{"compound": "Ta2V3Si", "space_group": "P63/mmc", "system": "r2SCAN structure", "method": "DFT-HSE06", "areal ballistic conductance for transport normal to the (0001) plane [×10¹⁵ S/m²]": 0.647, "areal ballistic conductance for transport normal to the (10-10) plane [×10¹⁵ S/m²]": 0.448, "areal ballistic conductance for transport normal to the (11-20) plane [×10¹⁵ S/m²]": 0.453, "areal ballistic conductance for transport normal to the (10-11) plane [×10¹⁵ S/m²]": 0.518}
{"compound": "the reaction RuCp2* → Ru(Cp)* + (Cp)* on Ru(10-11)", "method": "RPBE//rev-vdW-DF2", "remark": "this method puts whole depositions too far uphill", "energy change of the surface reaction, each species adsorbed on its own [eV]": -2.39}
{"compound": "amorphous In-Ga oxide (In:Ga = 1:2)", "system": "O atom (of a hydroxyl; neighbours In at 2.14 Å (which has 6 O), In at 2.24 Å (6 O), In at 2.31 Å (5 O); H at 0.971 Å; 0.97 Å from the defect) at interstitial H (charge -1; as a hydroxyl; nearest metals In at 2.4 Å, In at 2.7 Å, In at 2.7 Å, In at 2.8 Å and In at 3.0 Å)", "method": "DFT-r2SCAN", "remark": "such values missed their lab check; a learned potential made the glass; it may ionize in a larger cell; metals trap two of the electrons, and in HSE06 such forms are almost never as stable as charge +1; includes a lasting rearrangement of the glass", "NQCC C_Q for ¹⁷O [MHz]": -5.77, "EFG asymmetry parameter η": 0.80}
{"compound": "an adatom of Cl on free-standing monolayer 1T-ZrSe2", "method": "dielectric-dependent range-separated hybrid r²SCAN", "remark": "such values missed their lab check", "(1+/1-) CTL above the VBM [eV]": 0.57, "(1+/1-) CTL below the CBM [eV]": 1.25, "vacuum-aligned ε(+1/-1) [eV]": -5.92}
{"compound": "a-InGaZnO4 cooled at a rate of 270 × 10¹² K/s", "system": "O atom (bonded to 2 Ga at 1.80 Å), quenched, defect-free, sample ID 5", "method": "r²SCAN with semicore states", "remark": "such values missed their lab check; a learned potential made the glass; the sign means little, as η is near 1", "NQCC C_Q for ¹⁷O [MHz]": -3.99}
{"compound": "wurtzite-type Al0.75Sc0.25N with boron substituted on 8.33% of the cation sites", "system": "(0001) film, +2% biaxial strain, one Al32Sc12B4N48 SQS", "method": "r²SCAN+rVV10", "effective CN of Al": 3.9, "mean bond length of aluminum atoms [Å]": 1.910, "effective CN of B": 2.9, "mean bond length of boron atoms [Å]": 1.511, "effective CN of Sc": 4.0, "mean bond length of scandium atoms [Å]": 2.094}
{"compound": "SiO2(101) (α-cristobalite, single SiOH: 4.9 nm⁻²)", "system": "S atom (bonded to O and Si of the surface) of reacted atomic S (turned into HOS (with OH from the slab, on Si)), coverage 0.61 × 10¹⁴ cm⁻²", "method": "HSE06 ΔSCF on r²SCAN+rVV10 geometries", "remark": "not checked against measurements; other products may be lower", "sulfur 2p3/2 core-electron binding energy shift (ΔCEBE) from S bonded to 2 H in gaseous H2S [eV]": -0.56}
{"compound": "amorphous indium zinc oxide with an atomic In:Zn ratio of 1:3", "system": "O atom (bonded to 1 In and 4 Zn; 3.93 Å from the defect) at an O vacancy (charge 0; the missing O was bonded to 1 In and 3 Zn; nearest metals Zn at 1.8 Å, Zn at 1.8 Å, Zn at 1.8 Å, In at 2.2 Å and Zn at 3.1 Å)", "method": "DFT-r2SCAN", "remark": "such values missed their lab check; a learned potential made the glass; includes a lasting rearrangement of the glass", "NQCC C_Q for ¹⁷O [MHz]": 1.74, "EFG asymmetry parameter η": 0.87}
{"compound": "gas-phase abstraction Pt(CH3)2(cod) + CH3 → Pt(CH2)(CH3)(cod) + CH4", "system": "cod: 1,5-cyclooctadiene", "method": "transition-state theory with Eckart tunneling on PBE0-D3(BJ)//ωB97X-D3(BJ)", "remark": "not checked against measurements", "log10 k at 100 °C (high-pressure limit, k in cm³ molecule⁻¹ s⁻¹)": -16.4, "log10 k at 200 °C (high-pressure limit, k in cm³ molecule⁻¹ s⁻¹)": -15.8, "log10 k at 300 °C (high-pressure limit, k in cm³ molecule⁻¹ s⁻¹)": -15.4, "log10 k at 400 °C (high-pressure limit, k in cm³ molecule⁻¹ s⁻¹)": -15.0}
{"compound": "amorphous HfO2 with 6.7 F per nm²", "system": "ligand transfer F* + Hhfac → hfac* + HF, which hands hfac to a top Hf atom (originally bonded to 5 F and 1 O), 1.19 nm² cell", "method": "ωB97M-V//r²SCAN+rVV10", "remark": "not checked against measurements; one patch of a glass that a learned potential made; the surface is metastable, as it has a lower form", "E_ads of the reactant prior to reaction (more negative = stronger binding) [eV]": -1.46, "ΔE (separated reactants → separated products) [eV]": -0.54, "energy of the adsorbed products relative to the separated reactants, before desorption [eV]": -0.47, "desorption energy (E_des) of the gas-phase product [eV]": -0.07, "ΔE_rxn (separated reactants → separated products, lowest-energy surface configuration found) [eV]": -0.67}
{"compound": "iron–silver neutral-atom pair in isolation", "system": "zero of energy at infinitely separated atoms, lowest electronic state obtained", "method": "scalar-relativistic Hartree-Fock", "remark": "not checked against measurements", "pair interaction energy at an interatomic distance of 0.3 Å [eV]": 7857.8, "pair interaction energy at an interatomic distance of 0.35 Å [eV]": 5282.5, "pair interaction energy at an interatomic distance of 0.4 Å [eV]": 3674.3, "pair interaction energy at an interatomic distance of 0.45 Å [eV]": 2639.7, "pair interaction energy at an interatomic distance of 0.5 Å [eV]": 1946.9, "pair interaction energy at an interatomic distance of 0.6 Å [eV]": 1037.2}
{"compound": "a-InGaZnO (In:Ga:Zn = 1:3:2) with one O atom replaced by F", "system": "defect charge +1, fluoride anion with Zn–F and In–F bonds of 1.94 and 2.29 Å, respectively", "method": "DFT-r2SCAN", "remark": "a learned potential made the glass", "ω_max of the defect (harmonic, host fixed) [cm⁻¹]": 390, "QTAIM charge of that F atom [e]": -0.78}
{"compound": "amorphous gallium zinc oxide with an atomic Ga:Zn ratio of 1:2", "system": "O atom (neighbours Zn at 1.90 Å (which has 3 O), Zn at 1.97 Å (4 O), Zn at 2.01 Å (4 O), Zn at 2.04 Å (3 O); 2.48 Å from the defect) at an O vacancy (charge +1; the missing O was bonded to 4 Zn; nearest metals Zn at 1.7 Å, Zn at 1.7 Å, Zn at 2.2 Å, Zn at 3.2 Å and Zn at 3.3 Å)", "method": "LAK on r²SCAN geometries", "remark": "a learned potential made the glass; the structure isn't a minimum in HSE06; this form is never the stable one in HSE06", "spin-up minus spin-down s-electron count in the atomic PAW sphere [electrons]": 0.004, "p component of the local spin magnetization in the PAW sphere [electrons]": 0.054}
{"compound": "zinc blende GaN with Dy on 25% of the cation sites", "system": "stress-free, one quasi-random Ga36Dy12N48 cell", "method": "DFT-r2SCAN", "remark": "not checked against measurements", "a lattice parameter [Å]": 4.688}
{"compound": "WSi2", "space_group": "I4/mmm", "system": "C11b structure, under a constant hydrostatic tension of 2 GPa, in tension along [100], other stresses relaxed, stress and strain counted from the hydrostatic state", "method": "DFT-r2SCAN", "lowest vibrational frequency of a small supercell strained 10% in tension (rigid translations removed, imaginary shown as negative) [THz]": 2.46, "lowest vibrational frequency of a small supercell strained 12.5% in tension (rigid translations removed, imaginary shown as negative) [THz]": 1.40}
{"compound": "bare W(110) surface", "system": "reaction Hf(NMe2)4 → C8H23HfN4* + H* (by C-H scission; Hf(NMe2)4 = tetrakis(dimethylamido)hafnium) at a full inhibitor layer of ethanethiol (bound by EtSH → C2H5S* + ½ H2; 6.1 per nm²), supercell area 1.48 nm², p_gas = 10 Pa", "method": "transition-state theory on rev-vdW-DF2//r²SCAN+rVV10", "remark": "not checked against measurements; the inhibitors move aside, over an unknown barrier; with estimated vibrations", "Arrhenius activation energy at 250 °C, relative to the adsorbed state [eV]": 2.32, "log10 of the forward rate constant from the adsorbed state (s⁻¹) at 250 °C": -13.8, "log10 of the fraction of impinging molecules that react at 250 °C": -29.9}
{"compound": "Al2Ti", "space_group": "Cmmm", "system": "0.2 at.% excess Al, with the a axis shorter than b", "method": "PBEsol + transition-state theory with r²SCAN vibrations", "remark": "the same calculation in r2SCAN missed its lab check on diffusion in compounds; a lower path may exist", "diffusion activation energy Q of Ti along [100] for net transport, not tracer diffusion, at 300 °C [eV]": 2.91, "log10 of the mass-transport (non-tracer) diffusion coefficient of Ti along the a axis in cm²/s at 100 °C": -42.4, "log10 of the mass-transport (non-tracer) diffusion coefficient of Ti along the a axis in cm²/s at 300 °C": -28.9, "log10 of the mass-transport (non-tracer) diffusion coefficient of Ti along the a axis in cm²/s at 400 °C": -25.1}
{"compound": "the gas-phase dissociation Si(OMe)3(OAc) → Si(OMe)2(OAc) + OCH3", "method": "B2GP-PLYP-D3(BJ)//ωB97X-D3(BJ)", "remark": "not checked against measurements", "bond dissociation energy D_0 [eV]": 5.03}
{"compound": "gas-phase reaction BH2I → BI + H2", "method": "optB88-vdW//PBE0-D3(BJ)", "remark": "not checked against measurements", "molar reaction enthalpy at 298 K [kJ mol⁻¹]": 276.8}
{"compound": "amorphous Si4O5N2", "system": "one CO2 molecule", "method": "r²SCAN on r²SCAN+rVV10 geometries", "remark": "not checked against measurements; a learned potential made the glass; for the intact gas, which may also react with the glass", "median lowest-site insertion energy E_ins (5 cells, free-gas reference, negative = bound) [eV]": -0.08}
{"compound": "α-trisilicon tetranitride", "system": "iron substitutional on silicon, Wyckoff position 6c, coordinated by 4 N at an average distance of 1.74 Å", "method": "DD-RSH-CAM", "remark": "this method missed its lab check", "lowest charge state that is stable [e]": -2}
{"compound": "pristine Rh(111)", "system": "C atom (bonded to H, 2 C and Mg; one of 5 alike) of intact adsorbed MgCp2, coverage 1.01 × 10¹⁴ cm⁻²", "method": "RPBE ΔSCF on r²SCAN+rVV10 geometries", "remark": "its lab check passed, but had no case like this; partly dissociated, with a bond stretched by over 18%; at best metastable, as a reacted form is lower; a charge-transfer final state, so the main line may lie higher", "C 1s binding energy (referenced to the Fermi level, calibrated to one measured line) [eV]": 284.32}
{"compound": "an isolated pair of neutral H and Ar atoms", "system": "lowest electronic state found, the interaction energy over the bare nuclei's repulsion", "method": "scalar-relativistic r²SCAN", "remark": "not checked against measurements", "screening function φ(1.2 Å)": 0.0164, "screening function φ(1.3 Å)": 0.0133, "screening function φ(1.4 Å)": 0.0107, "screening function φ(1.5 Å)": 0.00852, "screening function φ(1.6 Å)": 0.00672, "screening function φ(1.8 Å)": 0.00407}
{"compound": "gaseous BCl2(dmae)", "system": "name: dichloro(2-dimethylaminoethoxy)borane", "method": "B2GP-PLYP-D3(BJ)//ωB97X-D3(BJ)", "remark": "not checked against measurements", "vertical ionisation energy (VIE) [eV]": 9.94, "adiabatic IE [eV]": 9.26}